Calculated properties

| crystal | symmetry | theory | remark | energy of mixing from Ga2O3 and Gd2O3 in the R-3c structure [meV/atom] |
|---|---|---|---|---|
| GdGa3O6 | R3 | AM05+U+SOC | doubtful: it includes the strain energy of another functional's geometry | 48.87 |
| rhombohedral GdGaO3 | R3c, #161 | r2SCANh | doubtful: the cell and its end members may not have kept one structure | -34.72 |